gallium aluminum indium nitride Ga3Al2InN6 [P31m]; GGA-PBEsol; hole effective mass (harmonic mean over directions): 0.497 mₑ; G_VRH: 99.67 GPa; Young's modulus (Voigt–Reuss–Hill average): 253.0 GPa; highest Γ-point phonon frequency of the simulation cell: 728.4 cm-1; enthalpy of mixing ΔH_mix from the P3m1 end members GaAlN2 and GaInN2: -21.35 meV per atom; Poisson's ratio (Voigt–Reuss–Hill average): 0.269